First-principles data

At the TASK level, orthorhombic Al2Se3 [#44] shows a computed smallest direct gap of 2.906 eV. As measured, Al2Se3 (wurtzite, P63mc) has a band gap of 3.1 eV (298 K). At the HSE06 level, Ga4SiC4 [P63mc] (-0.75% biaxial strain in the (0001) plane) shows a computed smallest direct gap of 2.896 eV. At the B1WC level, trigonal Al6Te2Se3S [#156] shows a computed smallest direct gap of 2.199 eV. At the LC-ωPBE level, trigonal ZnSnSe2 [#156] shows a computed smallest direct gap of 5.043 eV. According to DD-RSH-CAM, CdI2-type SiS2 [P-3m1] (+2.25% shear strain between [0001] and [1-100]) has a computed smallest direct gap of 3.114 eV. According to HSE03, monoclinic C6H6IP [#11] (-2.4% uniaxial strain along [010]) has a computed smallest direct gap of 3.654 eV. According to HSE06, monoclinic AuSbTe [#15] has a computed smallest direct gap of 0.930 eV. According to rev-vdW-DF2, 2H-WTe2 (-1.5% uniaxial strain along [11-20]) has a computed smallest direct gap of 1.068 eV.